Computed values

## Ta6Cd3Ag (Amm2, no. 38)
r2SCAN+SOC results
E_form: 0.17 eV/atom

## Na3Sr3P2Sb (P-62m, no. 189)
mBEEF results
E_form: -0.93 eV/atom

## Au2Cu3 (I4/mmm), at 12 GPa
DFT-r2SCAN results
remark: without LO-TO splitting
highest-frequency Γ mode without LO–TO splitting: 236 cm^-1

## Zn2PtO4 (Cmmm, no. 65)
DFT-r2SCAN results
calculated smallest direct gap: 1.887 eV

## Cs2NaRhCl6 (P-3m1)
DFT-PBEsol results
total (electronic + ionic) dielectric constant: 5.9

## Ga3PAsSb (P3m1, no. 156)
DFT-PBEsol results
G_H: 39.46 GPa
modulus of elasticity (Hill average): 98.49 GPa
elastic stiffness c11: 123.7 GPa
elastic stiffness c12: 38.37 GPa
elastic stiffness c13: 31.67 GPa
elastic stiffness c33: 135.4 GPa

## Rb2PoBr6 (I4/m, no. 87)
SG4 results
bulk modulus K: 7 GPa

## BaZnNiGa (R3m, no. 160)
MACE-MPA-0 (machine-learned potential) results
bulk modulus K: 48 GPa

## SrLu2S2H4 (I4/mmm, no. 139), +1% uniaxial strain along [100], other dimensions held
CHGNet 0.3.0 (machine-learned potential) results
remark: without LO-TO splitting
highest-frequency Γ mode without LO–TO splitting: 1075 cm^-1

## SnGe2 (P-3m1, no. 164), -1% biaxial strain in the (0001) plane
DFT-PBEsol results
density of states N(E) averaged over approximately E_F ± 0.2 eV: 0.056 states/eV per atom
E(ε) − E(0): 2.140 meV atom⁻¹
average in-plane normal stress (+ tensile, − compressive): -1.323 GPa

## Na2Ga2O2SSe (Pm, no. 6)
DFT-r2SCAN results
lowest q = 0 optical phonon frequency ν_opt (minus sign if imaginary): 76.29 cm^-1
average electronic part of the relative permittivity: 3.710
static refractive index n(0) averaged over directions: 1.926

## ZrSHCl (R3m), +2.4% uniaxial strain along [1-100]
DFT (LDA) results
mean atomic volume: 16.2 Å³ per atom

## Ta7Mo (Cmmm, no. 65), -1.6% biaxial strain in the (010) plane
TPSS results
calculated band gap: 0.00 eV

## LaF2Cl (R-3m, no. 166)
CHGNet 0.3.0+D3(BJ) (machine-learned potential) results
lowest q = 0 optical phonon frequency ν_opt (minus sign if imaginary): 52.89 cm^-1

## CdSbP (C2, no. 5), +1.5% uniaxial strain along [100], other dimensions held
DFT-PBEsol results
remark: without LO-TO splitting
highest-frequency Γ mode without LO–TO splitting: 415 cm^-1

## IrNiCu (I4mm, no. 107)
HISS results
calculated band gap: 0.00 eV